## copper gold aluminum selenide (CuAuAl2Se4) [I-4, tetragonal]
HSE06 hybrid DFT results
G_H: 24.51 GPa
VRH-averaged elastic modulus E: 65.48 GPa
Poisson's ratio (Voigt–Reuss–Hill average): 0.336
longitudinal wave velocity of the polycrystalline aggregate: 4.174 km s⁻¹
shear sound speed (polycrystalline): 2.076 km s⁻¹
θ_D from the mean sound velocity: 243.9 K

## intermetallic LaAu2Ag2(101) surface [I4/mmm, tetragonal], 11.5 Å thick film
r²SCAN+SOC results
work function: 4.16 eV

## Ge3Sb2SeTe5 [P1, triclinic], Bi_Ge center (site 2 of 3), 1 out of 9
DFT-LDA results
remark: doubtful: it includes the strain energy of another functional's geometry
substitution energy E_sub: -0.02 eV

## inverse spinel NiCo2O4 [Imma, orthorhombic], neutral Ni_Co center (6-fold site), 28-atom host supercell
HSE06 hybrid DFT results
remark: doubtful
M_tot per cell: 7 Bohr magnetons
largest atomic spin magnetic moment: 2.693 Bohr magnetons

## intermetallic LaYAgZn [P4mm, tetragonal], Sr_Y center, 1 out of 8
GGA-PBEsol results
substitution energy E_sub: 0.56 eV

## Ag2Sn, (100) film, about 7 Å thick, with Bi for the outermost Sn
HSE06 hybrid DFT results
theoretical band gap: 0.00 eV

## CdZn4S3Te2(010) surface [Imm2, orthorhombic], 6.1 Å thick film
r2SCAN meta-GGA results
VBM depth below vacuum: 4.99 eV

## V4ZnC2S [P-6m2], (11-20) surface, 7.5 Å film
GGA-PBEsol results
γ_surf: 2.59 J m⁻²

## scandium lead bismuth oxide (ScPb2BiO6) [P2_1/c, monoclinic]
r²SCAN+rVV10 results
hole effective mass m_h* harmonically averaged over directions: 2.593 m_0

## In6GaSn2 [C2/m], (100) surface, 18.6 Å film
BEEF-vdW results
theoretical band gap: 0.00 eV

## intermetallic Nb3W2Mo2 [R-3m, rhombohedral]
PET-OMAD-S (machine-learned potential) results
formation enthalpy: -0.07 eV per atom

## marcasite-type NiSe2
r²SCAN+rVV10 results
theoretical band gap: 0.00 eV

## intermetallic Fe2Pt [Fd-3m, cubic], neutral Fe_Pt center, in the platinum-rich limit, using a cell of 24 atoms
PET-OMat-S (machine-learned potential) results
E_form: 0.80 eV

## Ca3LaTi4O12 [Pm], Sc substituting for Ti (site 2 of 2), 1 in 8
r2SCAN meta-GGA results
cell parameter a: 5.436 Å
b: 7.739 Å
lattice parameter c: 5.509 Å
mean dopant-site bond length (CN = 6): 2.070 Å
volume change per atom: 1.054 %

## In4Sb4SeS3 [Cm]
r²SCAN+D3(BJ) results
theoretical band gap: 1.10 eV

## InGa2P2Sb(010) surface [Cm, monoclinic], 4.1 Å thick film
PET-OMAD-S (machine-learned potential) results
γ_surf: 0.54 J m⁻²

## intermetallic Ni3AuIn2 [P-6m2, hexagonal], neutral V_In center (9-fold site), 36-atom host supercell
r²SCAN+rVV10 results
density of states within about 0.4 eV of the Fermi energy: 0.823 states/eV per atom

## intermetallic PtAl8 [I4/mmm, tetragonal]
r²SCAN+rVV10 results
density of states within about 0.4 eV of the Fermi energy: 0.370 states/eV per atom

## Rb2MgCrH6 [P-3m1]
GGA-PBEsol results
compression modulus: 20 GPa

## intermetallic MgRuNiGa [Pmmm, orthorhombic], neutral H_i center, 32-atom host supercell
r2SCAN meta-GGA results
largest displacement of a host atom: 0.117 Å

## cobalt hafnium silicide (Co2HfSi2) [I4/mmm, tetragonal], Bi_Si center, 25% Bi doping
GGA-PBEsol results
cell parameter a: 3.796 Å
lattice parameter c: 10.04 Å
mean dopant-site bond length (CN = 5): 2.507 Å
volume change per atom: 11.52 %

## YZnGa3 [I4mm], (100) surface, 10.4 Å film
HSE06 hybrid DFT results
work function: 4.08 eV

## Cu2B2SSe3 [C2, monoclinic], Ag_Cu center, 1 out of 8
GGA-PBEsol results
substitution energy E_sub: 0.66 eV

## intermetallic Co4Ni3Pt2Cu [Cm, monoclinic]
r2SCAN meta-GGA results
formation enthalpy: -0.02 eV per atom